Simulation summary

We ran HSE06 on AlPS3Se (P1) (+1.6% biaxial strain in the (001) plane, other dimensions held) and found that its calculated smallest direct gap is 3.260 eV.

When HfTiZnIn (P4mm) is calculated with HSE06 (remark: without LO-TO splitting), the highest zone-center phonon frequency is 219 cm⁻¹.

When cadmium zinc selenide (CdZn5Se6) (P-4m2, No. 115) is calculated with PBEsol, the volume is 23.2 Å³ per atom.

When indium gallium antimonide (InGaSb) (P63/mmc, No. 194) is calculated with rev-vdW-DF2, the formation energy is 0.03 eV per atom.

We ran HSE12 on HfZrPt2Se4Te4 (C2/m) (remark: doubtful: it includes the strain energy of another functional's geometry) and found that its energy of mixing from HfPtSe2Te2 and ZrPtSe2Te2 in the P-3m1 structure is 0.297 meV/atom.

When intermetallic RhNi (P4/mmm, No. 123) is calculated with LDA, the volume is 11.7 Å³ per atom.

When Al5P2Sb3 (R3m, No. 160) is calculated with PBEsol, the lowest optical phonon at the zone centre (negative if imaginary) is 39.87 cm⁻¹, the mean lattice thermal conductivity at 300 K is 20.29 W/(m K), the lattice thermal conductivity across the c axis at 300 K is 23.31 W/(m K) and the mean lattice thermal conductivity at 300 K with a single isotope of each element is 20.55 W/(m K).

When Ba4Se2BrCl3 (Cm, No. 8) is calculated with PET-OMAD-S+D3(BJ) (machine-learned potential), the formation energy is -2.39 eV per atom.

When SrCa2As2 (P-3m1) (on the lattice of SrCa2P2) is calculated with DD-r²SCANH, the calculated smallest direct gap is 2.910 eV.

When V2MoIr (P4/mmm) is calculated with HSE06, the density of states within about 0.2 eV of the Fermi level is 0.852 states/eV per atom and the mean Fermi velocity is 3.729 10⁵ m/s.

We ran r2SCAN on intermetallic Ni4Au (R-3m, No. 166) (at p = 4 GPa) and found that its change in volume is -1.995 %.

When CaCu2SiSe4 (I-42m) is calculated with r²SCANh, the calculated band gap is 2.27 eV.

When InGa3Sb2As2 (R3m, No. 160) is calculated with HSE06 (remark: doubtful: it includes the strain energy of another functional's geometry), the formation energy is -0.31 eV per atom.

We ran PBEsol on GaAl3P2As2 (Cmm2, No. 35) and found that its highest zone-centre vibration of the computed cell is 417.8 cm⁻¹.

When intermetallic VMoIrAu (Pmmm, No. 47) is calculated with HSEsol, the density of states within about 0.2 eV of the Fermi level is 0.408 states/eV per atom and the mean Fermi velocity is 5.733 10⁵ m/s.

We ran SOGGA on tantalum hafnium carbide (Ta3HfC4) (Pmmm, No. 47) (in the Ta3TiC4 lattice) and found that its calculated band gap is 0.00 eV.